First-principles data

1. AlBeNd3Se3S4(10-10) surface (P6_3mc, hexagonal): r²SCAN (remark: 4f levels left out) IP 6.11 eV
2. Al16Ga7In8CuO48 (P2, monoclinic): HSE theoretical E_gap with SO coupling 1.65 eV, calculated density 4.78 g/cc, energy relative to the most stable decomposition products 112 meV atom⁻¹
3. Li3(CO3)(OH) (P2_1/c, monoclinic): HSE06+D3 V/N 8.7 A^3/atom
4. Sr3Fe2O6 (R-3c): r²SCAN+U net magnetic moment μ 0.00 μB/atom